DFT-PBEsol run on trigonal Co-Ag-Cu-Sn compound CoAg₃Cu₂Sn₆ (P3̄m1, #164), uniaxial [112̄0] strain of +3% finished: mean transverse strain = -1.139 %
DFT (r2SCAN) run on rhombohedral indium gallium aluminum antimonide (InGa₂AlSb₄) (R3m, #160), uniaxial [0001] strain of +1.5% finished: mean transverse strain = -0.292 %
DFT-PBE run on tetragonal silver indium gallium sulfide (Ag₂InGaS₄) (I4̄, #82), uniaxial [001] strain of -0.8% finished: mean transverse strain = 0.323 %
rVV10 run on trigonal scandium vanadium bromide (ScVBr₆) (P3̄1m, #162), uniaxial [11̄00] strain of -2% finished: mean transverse strain = 0.397 %
DFT-PBEsol run on trigonal SnSi₄C₅ (P3m1, #156), uniaxial [0001] strain of -2% finished: mean transverse strain = 0.262 %
DFT-PBE run on wurtzite gallium antimonide, uniaxial [0001] strain of -0.5% finished: mean transverse strain = 0.083 %
DFT-PBE run on rhombohedral TaSi₇C₈ (R3m, #160), uniaxial [0001] strain of +1.6% finished: mean transverse strain = -0.187 %
DFT-PBEsol run on Sr2GaTaO6 (I4/m), -3% uniaxial strain along [001] finished: mean transverse strain = 1.061 %
DFT (r2SCAN) run on tetragonal CSiO₄ (I4₁md, #109), uniaxial [110] strain of -2.4% finished: mean transverse strain = 0.981 %
DFT-PBEsol run on rhombohedral indium gallium aluminum oxide (InGaAl₂O₆) (R3, #146), uniaxial [0001] strain of -2.4% finished: mean transverse strain = 0.489 %
DFT-PBEsol run on rhombohedral Mn₂STe (R3̄m, #166), uniaxial [0001] strain of +2.4% finished: mean transverse strain = -0.461 %
DFT-PBE run on TaV2MoO6 (R3), -0.5% uniaxial strain along [0001] finished: mean transverse strain = 0.218 %
DFT-PBEsol run on rhombohedral Zn₂Cd₃S₃Se₂ (R3m, #160), uniaxial [11̄00] strain of -4.5% finished: mean transverse strain = 1.573 %
DFT-PBE run on hexagonal hafnium zirconium nitride (HfZrN₂) (P6̄m2, #187), uniaxial [11̄00] strain of +0.5% finished: mean transverse strain = -0.103 %
DFT (r2SCAN) run on hexagonal Ge₃Si (P6̄m2, #187), uniaxial [0001] strain of +3% finished: mean transverse strain = -0.352 %
DFT-PBE run on tetragonal calcium zinc nitride (Ca₂ZnN₂) (I4/mmm, #139), uniaxial [110] strain of -1.2% finished: mean transverse strain = 0.234 %
PBE+D3(BJ) run on t-tellurium, uniaxial [112̄0] strain of -1.5% finished: mean transverse strain = 0.415 %
DFT-PBE run on rhombohedral PbBaTeSe (R3m, #160), uniaxial [0001] strain of -0.5% finished: mean transverse strain = 0.176 %
DFT-PBE run on tetragonal gadolinium cobalt silicide (GdCo₂Si₂) (I4/mmm, #139), uniaxial [001] strain of -1.2% finished: mean transverse strain = 0.360 %
DFT (r2SCAN) run on rhombohedral Zn₂SeTe (R3m, #160), uniaxial [0001] strain of +3% finished: mean transverse strain = -0.732 %
DFT (r2SCAN) run on rhombohedral sodium niobium nitride (NaNbN₂) (R3̄m, #166), uniaxial [11̄00] strain of +2% finished: mean transverse strain = -0.338 %
DFT-PBE run on rhombohedral Pb₄S₃Se (R3̄m, #166), uniaxial [0001] strain of -1.6% finished: mean transverse strain = 0.539 %
DFT-PBEsol run on hexagonal lanthanum silver copper silicide (La₂AgCuSi₂) (P6̄m2, #187), uniaxial [0001] strain of -0.8% finished: mean transverse strain = 0.199 %
DFT (r2SCAN) run on tetragonal scandium indium nitride (Sc₂InN₃) (I4/mmm, #139), uniaxial [110] strain of +0.75% finished: mean transverse strain = -0.194 %